A Mg substitutional on Zn in ZnInGaO4 (R3m) (ordered model, neutral, 1e20 defects/cm³) was studied in r2SCAN + T-matrix and Boltzmann transport (remark: this method missed its lab check; the real, disordered material conducts heat much less well), where its mean phonon-defect scattering rate from the force-constant change alone (0.5 THz) equals 0.00053 ns⁻¹, its mean phonon-defect scattering rate from the force-constant change alone (1 THz) equals 0.0077 ns⁻¹, its mean phonon-defect scattering rate from the force-constant change alone (1.5 THz) equals 0.050 ns⁻¹, its mean phonon-defect scattering rate from the force-constant change alone (2 THz) equals 0.16 ns⁻¹, its mean phonon-defect scattering rate from the force-constant change alone (3 THz) equals 4.4 ns⁻¹ and its mean phonon-defect scattering rate from the force-constant change alone (4 THz) equals 6.0 ns⁻¹. Mo on Al's site in zinc-blende AlP (F-43m) (charge +1, 2 unpaired electrons, no free-carrier scattering, 1e20 defects/cm³) was studied in r2SCAN + T-matrix and Boltzmann transport (remark: this method missed its lab check on dopants that give free carriers; the defect's scattering is probably a little low; leaves out scattering by the defect's spin or reorientation), where its mean phonon-defect scattering rate from the force-constant change alone (1 THz) equals 0.043 ns⁻¹, its mean phonon-defect scattering rate from the force-constant change alone (1.5 THz) equals 0.24 ns⁻¹, its mean phonon-defect scattering rate from the force-constant change alone (2 THz) equals 0.83 ns⁻¹, its mean phonon-defect scattering rate from the force-constant change alone (3 THz) equals 5.3 ns⁻¹, its mean phonon-defect scattering rate from the force-constant change alone (4 THz) equals 25 ns⁻¹ and its mean phonon-defect scattering rate from the force-constant change alone (6 THz) equals 39 ns⁻¹. Within PBEsol (partly with r2SCAN force constants) + T-matrix and Boltzmann transport, a Fe substitutional on Al in wurtzite AlN (neutral, 5 unpaired electrons, 1e20 defects/cm³) (remark: the same calculation in r2SCAN missed its lab check; leaves out scattering by the defect's spin or reorientation) is found to have a mean phonon-defect scattering rate from the force-constant change alone (2 THz) of 0.091 ns⁻¹, a mean phonon-defect scattering rate from the force-constant change alone (3 THz) of 0.43 ns⁻¹, a mean phonon-defect scattering rate from the force-constant change alone (4 THz) of 1.3 ns⁻¹, a mean phonon-defect scattering rate from the force-constant change alone (6 THz) of 8.4 ns⁻¹, a mean phonon-defect scattering rate from the force-constant change alone (8 THz) of 27 ns⁻¹ and a mean phonon-defect scattering rate from the force-constant change alone (12 THz) of 26 ns⁻¹. Within HSE06 (partly with r2SCAN force constants) + T-matrix and Boltzmann transport, Mo on B's site in zinc-blende BP (F-43m) (charge +1, 2 unpaired electrons, no free-carrier scattering, 1e20 defects/cm³) (remark: the same calculation in r2SCAN missed its lab check on dopants that give free carriers; leaves out scattering by the defect's spin or reorientation; from a small supercell, whose images affect the defect strongly) is found to have a mean phonon-defect scattering rate from the force-constant change alone (1.5 THz) of 0.19 ns⁻¹, a mean phonon-defect scattering rate from the force-constant change alone (2 THz) of 0.62 ns⁻¹, a mean phonon-defect scattering rate from the force-constant change alone (3 THz) of 3.9 ns⁻¹, a mean phonon-defect scattering rate from the force-constant change alone (4 THz) of 20 ns⁻¹, a mean phonon-defect scattering rate from the force-constant change alone (6 THz) of 150 ns⁻¹ and a mean phonon-defect scattering rate from the force-constant change alone (8 THz) of 170 ns⁻¹. Within PBEsol (partly with r2SCAN force constants) + T-matrix and Boltzmann transport, interstitial N in zinc-blende BAs (charge -1, no free-carrier scattering, 1e20 defects/cm³) (remark: the same calculation in r2SCAN missed its lab check on dopants that give free carriers; from a small supercell, whose images affect the defect strongly; rough, as an atom is too loosely held to be harmonic; rough, as it relaxed to another structure than r2SCAN's; that move may be an artifact of one k-point; rough, as its distortion may be an artifact of one k-point) is found to have a mean phonon-defect scattering rate from the force-constant change alone (1.5 THz) of 0.12 ns⁻¹, a mean phonon-defect scattering rate from the force-constant change alone (2 THz) of 0.48 ns⁻¹, a mean phonon-defect scattering rate from the force-constant change alone (3 THz) of 21 ns⁻¹, a mean phonon-defect scattering rate from the force-constant change alone (4 THz) of 50 ns⁻¹, a mean phonon-defect scattering rate from the force-constant change alone (6 THz) of 35 ns⁻¹ and a mean phonon-defect scattering rate from the force-constant change alone (8 THz) of 34 ns⁻¹. Within PBEsol (partly with r2SCAN force constants) + T-matrix and Boltzmann transport, interstitial Cu in zinc-blende InP (F-43m) (charge +1, no free-carrier scattering, 1e20 defects/cm³) (remark: the same calculation in r2SCAN missed its lab check on dopants that give free carriers; the defect's scattering is probably a little low; rough, as an atom is too loosely held to be harmonic) is found to have a mean phonon-defect scattering rate from the force-constant change alone (0.5 THz) of 0.018 ns⁻¹, a mean phonon-defect scattering rate from the force-constant change alone (1 THz) of 1.1 ns⁻¹, a mean phonon-defect scattering rate from the force-constant change alone (1.5 THz) of 39 ns⁻¹, a mean phonon-defect scattering rate from the force-constant change alone (2 THz) of 43 ns⁻¹ and a mean phonon-defect scattering rate from the force-constant change alone (3 THz) of 11 ns⁻¹. Within r2SCAN + T-matrix and Boltzmann transport, As on Ga's site in zinc-blende GaP (F-43m) (neutral, 1e20 defects/cm³) (remark: this method missed its lab check) is found to have a mean phonon-defect scattering rate from the force-constant change alone (0.5 THz) of 0.24 ns⁻¹, a mean phonon-defect scattering rate from the force-constant change alone (1 THz) of 5.6 ns⁻¹, a mean phonon-defect scattering rate from the force-constant change alone (1.5 THz) of 69 ns⁻¹, a mean phonon-defect scattering rate from the force-constant change alone (2 THz) of 280 ns⁻¹ and a mean phonon-defect scattering rate from the force-constant change alone (3 THz) of 71 ns⁻¹. Within r2SCAN + T-matrix and Boltzmann transport, a vanadium substitutional on Al in alpha-Al2O3 (charge -1, 3 unpaired electrons, no free-carrier scattering, 1e20 defects/cm³) (remark: this method missed its lab check on dopants that give free carriers; the defect's scattering is probably a little low; leaves out scattering by the defect's spin or reorientation) is found to have a mean phonon-defect scattering rate from the force-constant change alone (2 THz) of 0.17 ns⁻¹, a mean phonon-defect scattering rate from the force-constant change alone (3 THz) of 0.91 ns⁻¹, a mean phonon-defect scattering rate from the force-constant change alone (4 THz) of 3.0 ns⁻¹, a mean phonon-defect scattering rate from the force-constant change alone (6 THz) of 19 ns⁻¹, a mean phonon-defect scattering rate from the force-constant change alone (8 THz) of 45 ns⁻¹ and a mean phonon-defect scattering rate from the force-constant change alone (12 THz) of 93 ns⁻¹. O on a lattice site in diamond cubic Si (Fd-3m) (charge -1, 1 unpaired electron, O relaxed off the site, like an interstitial beside a vacancy, no free-carrier scattering, 1e20 defects/cm³) was studied in HSE06 (partly with r2SCAN force constants) + T-matrix and Boltzmann transport (remark: the same calculation in r2SCAN missed its lab check on dopants that give free carriers; leaves out scattering by the defect's spin or reorientation; from a small supercell, whose images affect the defect strongly), where its mean phonon-defect scattering rate from the force-constant change alone (1 THz) equals 0.40 ns⁻¹, its mean phonon-defect scattering rate from the force-constant change alone (1.5 THz) equals 2.6 ns⁻¹, its mean phonon-defect scattering rate from the force-constant change alone (2 THz) equals 15 ns⁻¹, its mean phonon-defect scattering rate from the force-constant change alone (3 THz) equals 230 ns⁻¹, its mean phonon-defect scattering rate from the force-constant change alone (4 THz) equals 160 ns⁻¹ and its mean phonon-defect scattering rate from the force-constant change alone (6 THz) equals 170 ns⁻¹. An In substitutional on C in 4H-SiC (4H polytype, hexagonal (h) C site, charge +1, 2 unpaired electrons, no free-carrier scattering, 1e20 defects/cm³) was studied in r2SCAN + T-matrix and Boltzmann transport (remark: this method missed its lab check on dopants that give free carriers; the defect's scattering is probably a little low; leaves out scattering by the defect's spin or reorientation), where its mean phonon-defect scattering rate from the force-constant change alone (2 THz) equals 0.73 ns⁻¹, its mean phonon-defect scattering rate from the force-constant change alone (3 THz) equals 4.2 ns⁻¹, its mean phonon-defect scattering rate from the force-constant change alone (4 THz) equals 17 ns⁻¹, its mean phonon-defect scattering rate from the force-constant change alone (6 THz) equals 320 ns⁻¹, its mean phonon-defect scattering rate from the force-constant change alone (8 THz) equals 230 ns⁻¹ and its mean phonon-defect scattering rate from the force-constant change alone (12 THz) equals 140 ns⁻¹. Within PBEsol (partly with r2SCAN force constants) + T-matrix and Boltzmann transport, interstitial F in zinc-blende GeSi (F-43m) (ordered model, charge -1, no free-carrier scattering, 1e20 defects/cm³) (remark: the same calculation in r2SCAN missed its lab check on dopants that give free carriers; the real, disordered material conducts heat much less well) is found to have a mean phonon-defect scattering rate from the force-constant change alone (0.5 THz) of 0.0048 ns⁻¹, a mean phonon-defect scattering rate from the force-constant change alone (1 THz) of 0.087 ns⁻¹, a mean phonon-defect scattering rate from the force-constant change alone (1.5 THz) of 0.58 ns⁻¹, a mean phonon-defect scattering rate from the force-constant change alone (2 THz) of 5.8 ns⁻¹, a mean phonon-defect scattering rate from the force-constant change alone (3 THz) of 40 ns⁻¹ and a mean phonon-defect scattering rate from the force-constant change alone (4 THz) of 20 ns⁻¹. Within r2SCAN + T-matrix and Boltzmann transport, a Hf substitutional on Mg in MgO (Fm-3m) (charge +2, no free-carrier scattering, 1e20 defects/cm³) (remark: this method missed its lab check on dopants that give free carriers; the defect's scattering is probably a little low) is found to have a mean phonon-defect scattering rate from the force-constant change alone (2 THz) of 0.049 ns⁻¹, a mean phonon-defect scattering rate from the force-constant change alone (3 THz) of 0.42 ns⁻¹, a mean phonon-defect scattering rate from the force-constant change alone (4 THz) of 1.6 ns⁻¹, a mean phonon-defect scattering rate from the force-constant change alone (6 THz) of 9.2 ns⁻¹, a mean phonon-defect scattering rate from the force-constant change alone (8 THz) of 78 ns⁻¹ and a mean phonon-defect scattering rate from the force-constant change alone (12 THz) of 190 ns⁻¹.